| Formula | Symmetry | Method | Heat of formation [eV/atom] | experimental value |
|---|---|---|---|---|
| CaF2 | P6/mmm | r2SCAN | -3.96 | CaF2 (Fm-3m): formation enthalpy -1220 kJ/mol (298 K) |